First-principles data

According to DFT-r2SCAN, a (110) slab of MgVCo2 in P4/mmm, No. 123 (8.1 Å thick layer) (remark: doubtful) has an average nearest-neighbor distance of 2.437 angstrom, a z_max − z_min of the slab's atomic positions of 6.637 angstrom and a shortest interatomic contact of 2.317 angstrom.
At the r2SCAN+D3(BJ) level, the (010) surface of AuAg3 in C2/m (4.3 Å film) shows a DOS within ~0.2 eV of EF of 0.265 states/eV per atom.
According to PET-OMAD-S (machine-learned potential), In3P2As in C2, No. 5 (remark: without LO-TO splitting) has a top zone-centre optical mode of 328 cm-1.
According to DFT-PBEsol, a (010) slab of Y2Ni2Ga in Immm, No. 71 (5.3 Å thick layer) has a DOS within ~0.2 eV of EF of 1.002 states/eV per atom.
At the optB88-vdW level, a Sb-on-Se substitution (SbSe) (site 3 of 7) in Zr2Pt2SSe7 in P3m1, No. 156 (sublattice concentration 1/21) (remark: doubtful: it includes the strain energy of another functional's geometry) shows a substitution energy of 2.38 eV.
At the DFT (LDA) level, a neutral vacancy on the S sublattice (VS) in ZrSSe in P2/m, No. 10 (24 atoms per supercell) (remark: doubtful: the moment doesn't fit the electron count, so bands are partly filled on this k-mesh) shows a net magnetic moment of the simulation cell (spin only) of 1.038 μ_B and a largest local magnetic moment (spin contribution) of 0.192 μ_B.
At the PBEsol+DMFT level, the (110) surface of Pt2Ni3Al5 in P4/mmm (8.3 Å film) shows a maximum PM-phase persistent d-shell moment of 0.062 μ_B, a largest instantaneous d-electron local moment of 0.948 μ_B and a quasiparticle mass enhancement of 1.137.
According to DFT-PBEsol, a (101) slab of CoNi4Cu in P4/mmm, No. 123 (9.6 Å thick layer) has an E_surf of 2.56 J/m².
At the mBEEF level, a (100) slab of MgRuGa in Amm2, No. 38 (10.5 Å thick layer) shows a DOS within ~0.2 eV of EF of 0.504 states/eV per atom.
At the HSEsol level, a sheet of ZrS3 shows a VBM depth below vacuum of 6.66 eV.
According to WC, a neutral vacancy on the Ba sublattice (VBa) in Ba2Au4AgSi3 in P-4m2, No. 115 (30-atom supercell, elemental reference states) (remark: doubtful: it includes the strain energy of another functional's geometry) has an energy of formation of 4.59 eV.
At the DFT-PBEsol level, a Mg-on-Ta substitution (MgTa) in Ba2LaTaO6 in R-3, No. 148 (sublattice concentration 1/4) shows a net magnetic moment of the simulation cell (spin only) of 3 μ_B and a largest local magnetic moment (spin contribution) of 0.372 μ_B.
At the DFT-r2SCAN level, a neutral Ir-on-Ru antisite (site 1 of 2) in Ru2IrCuAl4 in P4/mmm (32-atom cell) shows a DOS within ~0.4 eV of EF of 0.258 states/eV per atom.
According to DFT-PBEsol, NbVMo6 in Amm2, No. 38 has a DOS within ~0.4 eV of EF of 0.535 states/eV per atom.
At the r2SCAN+rVV10 level, a (110) slab of ZrPbO4 in I41md, No. 109 (9.8 Å thick layer) shows an electron affinity χ of 6.26 eV.
According to DFT-PBEsol, the (10-10) surface of Ta2Ni3Zn in P63/mmc (4.2 Å film) has a DOS within ~0.2 eV of EF of 1.116 states/eV per atom.
At the optPBE-vdW level, a (100) slab of Ta3Mo in Pmma, No. 51 (11.5 Å thick layer) shows a work function φ of 4.86 eV.
At the DFT-HSE06 level, a Ge-on-Si substitution (GeSi) (site 5 of 5) in SnSi7C8 in Pmm2, No. 25 (x_Ge = 14.3%) shows a theoretical maximum gap around the Fermi energy of 1.927 eV and a theoretical electronic gap between occupied and empty levels of 1.927 eV.
At the rev-vdW-DF2 level, MnFe6Ga in P-6m2, No. 187 (remark: doubtful) shows a DOS within ~0.4 eV of EF of 1.071 states/eV per atom, a DOS spin polarization near EF of 0.14 % and a largest local magnetic moment (spin contribution) of 2.443 μ_B.
According to r2SCAN+D3(BJ), a Sb-on-Se substitution (SbSe) (site 3 of 4) in Ti2WMoSe8 in Imm2, No. 44 (sublattice concentration 1/16) has a DOS within ~0.4 eV of EF of 0.322 states/eV per atom.
At the DFT-r2SCAN level, Zr2S3 in R-3, No. 148 shows a formation energy per atom of -1.85 eV/atom.
According to PET-OMAD-S (machine-learned potential), Mg3Sc3CuGe2 in P-62m, No. 189 (remark: without LO-TO splitting) has a top zone-centre optical mode of 332 cm-1.
According to DFT (LDA), a (100) slab of VPt7 in I4/mmm, No. 139 (3.9 Å thick layer) has a magnetization M of 0.00 μB per atom.
According to vdW-DF, a Re-on-Mo substitution (Re_Mo) in VMoC in P3m1, No. 156 (x_Re = 16.7%) has a DOS within ~0.4 eV of EF of 0.506 states/eV per atom.